DFT results

Within HSE06 + spin-orbit coupling, Cd0.25Mg0.75S0.0625Se0.9375/Cd0.5Mg0.5Se on InP(001) is found to have an electron barrier from the first layer into the second layer of -0.322 eV, a hole barrier from the first layer into the second layer of -0.228 eV, a computed band gap E$_g$ of the first layer of 2.88 eV and a computed band gap E$_g$ of the second layer of 2.33 eV. the junction between GaN and In$_{0.125}$Al$_{0.375}$Ga$_{0.5}$N, strained to GaN (10$\bar{1}$0) was studied in HSE06 + spin-orbit coupling, where its electron barrier from the first layer into the second layer equals 0.0393 eV, its computed band gap E$_g$ of the first layer equals 3.22 eV and its computed band gap E$_g$ of the second layer equals 3.27 eV. the junction between Zn$_{0.1875}$Cd$_{0.125}$Mg$_{0.6875}$S and Zn$_{0.1875}$Mg$_{0.8125}$S$_{0.3125}$Se$_{0.4375}$Te$_{0.25}$, strained to Zn$_{0.3125}$Mg$_{0.6875}$Se (001) was studied in HSE06 + spin-orbit coupling, where its electron barrier from the first layer into the second layer equals 0.137 eV, its hole barrier from the first layer into the second layer equals -0.944 eV, its computed band gap E$_g$ of the first layer equals 3.57 eV and its computed band gap E$_g$ of the second layer equals 2.77 eV. Within HSE06 + spin-orbit coupling, the junction between In$_x$Ga$_{1-x}$Sb (x = 0.5) and In$_{0.25}$Al$_{0.375}$Ga$_{0.375}$Sb, strained to In$_{0.5}$Ga$_{0.5}$Sb (001) is found to have an electron barrier from the first layer into the second layer of 0.359 eV, a hole barrier from the first layer into the second layer of 0.108 eV, a computed band gap E$_g$ of the first layer of 0.241 eV and a computed band gap E$_g$ of the second layer of 0.708 eV. the junction between In$_x$Ga$_{1-x}$As (x = 0.5) and In$_{0.625}$Al$_{0.25}$Ga$_{0.125}$P, strained to InP (001) was studied in HSE06 + spin-orbit coupling, where its electron barrier from the first layer into the second layer equals 0.636 eV, its hole barrier from the first layer into the second layer equals 0.441 eV, its computed band gap E$_g$ of the first layer equals 0.652 eV and its computed band gap E$_g$ of the second layer equals 1.73 eV. Within HSE06 + spin-orbit coupling, the junction between In$_x$Ga$_{1-x}$P (x = 0.8125) and In$_x$Al$_{1-x}$P (x = 0.9375), strained to In$_{0.8125}$Ga$_{0.1875}$P (110) is found to have an electron barrier from the first layer into the second layer of 0.0616 eV, a hole barrier from the first layer into the second layer of -0.0282 eV, a computed band gap E$_g$ of the first layer of 1.52 eV and a computed band gap E$_g$ of the second layer of 1.56 eV. Within HSE06 + spin-orbit coupling, AlAs/Al0.875Ga0.125As0.875Sb0.125 on GaAs(001) is found to have an electron barrier from the first layer into the second layer of 0.00830 eV, a hole barrier from the first layer into the second layer of -0.359 eV, a computed band gap E$_g$ of the first layer of 1.97 eV and a computed band gap E$_g$ of the second layer of 1.62 eV. the junction between In$_x$Al$_{1-x}$As (x = 0.25) and In$_{0.1875}$Al$_{0.3125}$Ga$_{0.5}$As$_{0.4375}$P$_{0.5625}$, strained to In$_{0.25}$Al$_{0.75}$As (001) was studied in HSE06 + spin-orbit coupling, where its electron barrier from the first layer into the second layer equals -0.0879 eV, its hole barrier from the first layer into the second layer equals -0.110 eV, its computed band gap E$_g$ of the first layer equals 1.93 eV and its computed band gap E$_g$ of the second layer equals 1.73 eV. the junction between Zn$_x$Cd$_{1-x}$Se (x = 0.5625) and Zn$_{0.5625}$Cd$_{0.125}$Mg$_{0.3125}$Se, strained to Zn$_{0.75}$Cd$_{0.25}$Se (001) was studied in HSE06 + spin-orbit coupling, where its electron barrier from the first layer into the second layer equals 0.406 eV, its hole barrier from the first layer into the second layer equals 0.257 eV, its computed band gap E$_g$ of the first layer equals 1.79 eV and its computed band gap E$_g$ of the second layer equals 2.45 eV. Within HSE06 + spin-orbit coupling, the junction between Al$_x$Ga$_{1-x}$N (x = 0.1875) and Al$_x$Ga$_{1-x}$N (x = 0.5625), strained to Al$_{0.1875}$Ga$_{0.8125}$N (10$\bar{1}$0) is found to have an electron barrier from the first layer into the second layer of 0.390 eV, a computed band gap E$_g$ of the first layer of 3.62 eV and a computed band gap E$_g$ of the second layer of 4.25 eV. Within HSE06 + spin-orbit coupling, the junction between CdS$_{1-x}$Te$_x$ (x = 0.375) and CdSe, strained to CdSe (110) is found to have an electron barrier from the first layer into the second layer of -0.175 eV, a hole barrier from the first layer into the second layer of 0.281 eV, a computed band gap E$_g$ of the first layer of 1.28 eV and a computed band gap E$_g$ of the second layer of 1.39 eV. Within HSE06 + spin-orbit coupling, the junction between AlAs$_{1-x}$P$_x$ (x = 0.4375) and AlAs, strained to AlAs$_{0.5625}$P$_{0.4375}$ (001) is found to have an electron barrier from the first layer into the second layer of 0.0748 eV, a hole barrier from the first layer into the second layer of -0.256 eV, a computed band gap E$_g$ of the first layer of 2.04 eV and a computed band gap E$_g$ of the second layer of 1.86 eV.